Simulation summary

Li2Pb2US6 [C2/m]
functional: r2SCAN+rVV10
computed band gap: 1.0 eV

Na₂HgGeS₄ [I-4]
functional: r2SCAN+rVV10
electron effective mass: 0.33 m_e

Ca₄Rh₇P₆ [Im-3m]
functional: r2SCAN
wavelength (dip in reflectance): 480 nm
reflectance (dip in reflectance): 47 %

SrMgPH [R-3m]
functional: r2SCAN
field gradient Vzz (Sr): -1.95 ×10²¹ V/m²
field gradient's asymmetry (Sr): 0.00
quadrupole coupling size (Sr): 14.4 MHz
highest NQR line (Sr): 2.40 MHz
field gradient Vzz (Mg): 0.38 ×10²¹ V/m²
field gradient's asymmetry (Mg): 0.00

MnPd₄Au₇ [P-1]
functional: r2SCAN
sizes of spin moments (with spin-orbit coupling, Mn): 4.31 μB

Hf₄MoPd₃ [P4/mmm]
functional: r2SCAN
mean Bader basin volume (Hf): 14.4 Å³
mean Bader basin volume (Mo): 21.1 Å³
mean Bader basin volume (Pd): 22.0 Å³

Y2Pt3ZnSn4 [P-4m2]
functional: r2SCAN
mean Bader charge (Y): 1.78 e
mean Bader charge (Pt): -1.54 e
mean Bader charge (Zn): 0.09 e
mean Bader charge (Sn): 0.24 e

NaNiInCl₆ [P-31c]
functional: r2SCAN+U shifted to the HSE06 gap
refractive index at 589 nm (across c): 1.81
refractive index at 589 nm (along c): 1.78

Zr₂Ni₃RhSi₄ [P-4m2]
functional: r2SCAN
bulk modulus: 191 GPa

MoRu3 [Pmmn]
functional: r2SCAN
plasma frequency: 5.80 eV
rms Fermi velocity: 4.26 ×10⁵ m/s
resistivity times mean free path: 6.80 ×10⁻¹⁶ Ω m²
lowest plasma frequency: 4.90 eV
highest plasma frequency: 6.98 eV
resistivity times mean free path along best axis: 4.62 ×10⁻¹⁶ Ω m²

Mg8AuGa2 [Immm]
functional: r2SCAN
interband ε2 (0.5 eV): 78
interband ε2 (0.75 eV): 34
interband ε2 (1 eV): 34
interband ε2 (1.25 eV): 35
interband ε2 (1.5 eV): 47
interband ε2 (2 eV): 37

In₃Ga₈Al₃ [Immm]
functional: r2SCAN
electrons per atom (filled shells, Ga 4p): 2.0
band centre from the Fermi level (filled shells, Ga 4p): -3.95 eV
electrons per atom (filled shells, Al 3p): 1.9
band centre from the Fermi level (filled shells, Al 3p): -4.54 eV

Cd₂GeTe₄ [I-4]
functional: HSE06
computed band gap: 1.3 eV

BaCaSn [Pnma]
functional: r2SCAN
quadrupole coupling size (Ca): 0.364 MHz
highest NQR line (Ca): 0.073 MHz
field gradient Vzz (Sn): 2.80 ×10²¹ V/m²
field gradient's asymmetry (Sn): 0.33

AgMnSeF2 [P4/mmm]
functional: r2SCAN
magnetisation: 0.62 T
spin polarisation at Fermi level: 55 %

TaNbMo [Fmm2]
functional: r2SCAN
colour CIELAB (L*): 81
colour CIELAB (a*): 1
colour CIELAB (b*): 0.00
colour CIELAB (C*): 1